Computed values

* ordered Mg0.5Zn0.5O (R3m, rhombohedral): DFT-PBEsol lowest zone-centre optic mode frequency (negative when imaginary) 117.1 cm⁻¹, mean phonon thermal conductivity κph at a temperature of 300 K 41.84 W m⁻¹ K⁻¹, lattice thermal conductivity perpendicular to the c axis at 300 K 47.53 W m⁻¹ K⁻¹, κph ∥ c at 300 K 30.47 W m⁻¹ K⁻¹, isotropic average of the lattice thermal conductivity tensor at 300 K in the absence of isotopic disorder 45.60 W m⁻¹ K⁻¹
* Cu2Ga (P-3m1, trigonal): PET-OMAD-S (machine-learned potential) lowest zone-centre optic mode frequency (negative when imaginary) 68.52 cm⁻¹
* LaPd (Cmcm, orthorhombic): DFT-HSE06 lowest zone-centre optic mode frequency (negative when imaginary) 69.34 cm⁻¹
* Ca2SnSe2S (Imm2): DFT-PBEsol lowest zone-centre optic mode frequency (negative when imaginary) 56.96 cm⁻¹
* Rb3Ag3Sb2 (R-3m, rhombohedral): DFT-PBEsol lowest zone-centre optic mode frequency (negative when imaginary) 41.47 cm⁻¹, average electronic part of the relative permittivity 8.231, isotropically averaged refractive index n(λ → ∞) 2.869
* BaAgSnSb (Cmcm): MACE-MPA-0 (machine-learned potential) lowest zone-centre optic mode frequency (negative when imaginary) 24.31 cm⁻¹
* CdSiS3 (R-3): PET-OMat-S+D3(BJ) (machine-learned potential) lowest zone-centre optic mode frequency (negative when imaginary) 46.40 cm⁻¹
* TiVGaAl (Pmmm, orthorhombic): DFT-r2SCAN lowest zone-centre optic mode frequency (negative when imaginary) 189.7 cm⁻¹